DFT results

Formula, Symmetry, Case, Functional, Remark, "ΔE_b for electron capture, q = +3 (classical, from potential energy curves along the configuration coordinate) [eV]"
hexagonal La2O3, P-3m1, "C on O's site, net spin 1 μB at charge +3 and 2 μB at charge +2, in a metastable form at charge +3", HISS, "one charge is never the lowest (negative U); from an extrapolated curve; such barriers missed their lab check, and real ones can be far lower", 1.10